{"compound": "Bi2SbAs5Te6", "space_group": "Pm, #6", "method": "DFT-PBEsol", "formation energy per atom [eV/atom]": -0.03}
{"compound": "ZrTaSi", "space_group": "P4/nmm", "method": "DFT-HSE06", "remark": "doubtful: it includes the strain energy of another functional's geometry", "formation energy per atom [eV/atom]": -0.81}
{"compound": "Sr-Ag compound Sr2Ag", "space_group": "C2/m, #12", "method": "DFT-HSE06", "remark": "doubtful: it includes the strain energy of another functional's geometry", "formation energy per atom [eV/atom]": -0.16}
{"compound": "Hf-Pt-Zn compound HfPtZn", "space_group": "Cmcm, #63", "method": "DFT-r2SCAN", "formation energy per atom [eV/atom]": -0.92}
{"compound": "rutile VO2", "space_group": "P42/mnm", "method": "DFT-PBEsol", "formation energy per atom [eV/atom]": -2.44, "lab value": "formation enthalpy -713 kJ/mol (tetragonal)"}
{"compound": "CuSnSb", "space_group": "P3m1", "method": "DFT-r2SCAN", "formation energy per atom [eV/atom]": 0.12}
{"compound": "Ta-Nb compound Ta8Nb3", "space_group": "C2/m, #12", "method": "PET-OMat-S (machine-learned potential)", "formation energy per atom [eV/atom]": 0.00}
{"compound": "pseudobrookite Ga2TiO5", "method": "MACE-MPA-0 (machine-learned potential)", "formation energy per atom [eV/atom]": -2.43}
{"compound": "scandium aluminum germanide ScAlGe", "space_group": "I4/mmm, #139", "method": "PET-OMat-S (machine-learned potential)", "formation energy per atom [eV/atom]": -0.58}
{"compound": "V2FeNi3Zn6", "space_group": "I4mm", "method": "DFT-PBEsol", "remark": "doubtful", "formation energy per atom [eV/atom]": -0.09}
{"compound": "SrTeH6", "space_group": "C2/m", "method": "DFT-r2SCAN", "formation energy per atom [eV/atom]": 0.31}
{"compound": "CaZrNi2Sb2", "space_group": "R3m", "method": "DFT (LDA)", "remark": "doubtful: it includes the strain energy of another functional's geometry", "formation energy per atom [eV/atom]": -0.73}
{"compound": "Ti4Cu2Al3Pt", "space_group": "Amm2", "method": "DFT-PBEsol", "formation energy per atom [eV/atom]": -0.45}
{"compound": "tantalum tin sulfide TaSnS4", "space_group": "P2_1/m, #11", "method": "r2SCAN+rVV10", "formation energy per atom [eV/atom]": -0.91}
{"compound": "potassium lithium gallium phosphide K2LiGaP2", "space_group": "Ibam, #72", "method": "DFT-r2SCAN", "formation energy per atom [eV/atom]": -0.68}
{"compound": "Zr2MoSi2", "space_group": "P4/mbm", "method": "r2SCAN+SOC", "formation energy per atom [eV/atom]": -0.85}